## A-La₂O₃, uniaxially strained by -3.6% along [0001]
LDA results
mean electron effective mass: 1.19 electron masses